Q: What does DFT-PBEsol give for orthorhombic Hf2GeNbO8 (space group Pmm2, orthorhombic) (remark: doubtful)?
A: The near-Fermi-level density of states (DOS, window half-width ≈ 0.4 eV) is 0.201 states/eV per atom.

Q: What does WC give for orthorhombic copper cobalt tin selenide (space group Fmm2, orthorhombic)?
A: The near-Fermi-level density of states (DOS, window half-width ≈ 0.4 eV) is 0.500 states/eV per atom and the maximum local spin moment is 1.747 μB.

Task: estimate the DFT-PBE result for RuCo2PdSi8 (space group Pmmm).
Answer: near-Fermi-level density of states (DOS, window half-width ≈ 0.4 eV) 0.339 states/eV per atom

Q: What does SCAN give for hexagonal TaVCN (space group P-6, hexagonal)?
A: The near-Fermi-level density of states (DOS, window half-width ≈ 0.4 eV) is 0.375 states/eV per atom.

Task: estimate the rev-vdW-DF2 result for Ti2TaMoSe8 (space group Pmm2) (+1.2% biaxial strain in the (010) plane).
Answer: near-Fermi-level density of states (DOS, window half-width ≈ 0.4 eV) 0.543 states/eV per atom, strain energy 3.246 meV/atom and avg. in-plane stress (+ = tension) 2.064 GPa

Task: estimate the DFT-PBEsol result for monoclinic HfVO4 (space group Pc, monoclinic) (biaxial ε∥ = -1%, (001) plane).
Answer: near-Fermi-level density of states (DOS, window half-width ≈ 0.4 eV) 0.350 states/eV per atom, spin polarisation of the electronic states near the Fermi level 97.03 %, maximum local spin moment 0.751 μB, strain energy 2.593 meV/atom and avg. in-plane stress (+ = tension) -3.754 GPa

Q: What does AM05 give for monoclinic ordered W0.5Mo0.5N (space group Cm, monoclinic)?
A: The near-Fermi-level density of states (DOS, window half-width ≈ 0.4 eV) is 0.398 states/eV per atom.

Q: What does DFT-PBEsol give for hexagonal silver arsenide (space group P63cm, hexagonal) ((0001)-plane biaxial strain: +4.5%, cell clamped out of plane)?
A: The near-Fermi-level density of states (DOS, window half-width ≈ 0.4 eV) is 0.240 states/eV per atom, the strain energy is 40.74 meV/atom and the avg. in-plane stress (+ = tension) is 7.154 GPa.